According to RS-DDH, monoclinic Rb₂S₄SrZn₂ in C2/m has a calculated Eg^dir of 3.939 eV. At the r2SCAN+D3(BJ) level, triclinic As₄O₇S in P1̄ (P = 4.5 GPa) shows a lattice constant a of 6.395 Å, a b of 6.995 Å, a cell length c of 7.685 Å, a crystal density of 4.460 g/cc, a mean NN distance of 1.748 Å and a shortest S–neighbor distance in the first coordination shell of 2.019 Å. At the r2SCAN+rVV10 level, hexagonal AlMn₃ in P6₃/mmc (remark: not the ground state; doubtful) shows an average volume per atom of 14.1 A^3/atom. According to LDA, monoclinic AsGeHRb₂ in P2₁/m has a ΔHf of -0.43 eV/atom. At the GGA-PBEsol level, tetragonal Al₈Pb in I4/mmm shows an average volume per atom of 18.1 A^3/atom. At the r2SCAN+rVV10 level, rhombohedral Ge₂SeTe in R3m (ordered R3m structure with 55% unlike-atom pairs) shows an energy per atom referenced to the R3m-ordered phase with 40% unlike pairs of 5.323 meV/atom. At the MACE-MPA-0 (machine-learned potential) level, cubic AlCuRuZr in F4̄3m shows a B0 of 162 GPa. According to r²SCAN, Ga4Al3NP6 in R3m has a lattice constant a of 3.761 Å, a cell length c of 64.77 Å, a crystal density of 3.515 g/cc and a mean NN distance of 2.268 Å. At the r²SCAN level, triclinic Au₂Hg₂Y₂Zn in P1 (remark: doubtful: a label or description may not fit the structure that was computed) shows a DOS near EF (about ±0.4 eV) of 0.477 states/eV per atom. According to sX-LDA, monoclinic C₆H₈P₈S₈ in C2/m (P = 3 GPa) has a calculated E_gap of 0.00 eV. At the r2SCAN+D4 level, monoclinic C₁₀H₈N₆ in P2₁/c (+2.25% shear, axes [100] and [010]) shows an E(ε) − E(0) of 0.115 meV/atom and a shear component of the stress tensor of 0.161 GPa. According to SOGGA, trigonal Li₂Sb₄Sr₃Zn₂ in P3̄m1 has an average volume per atom of 26.5 A^3/atom.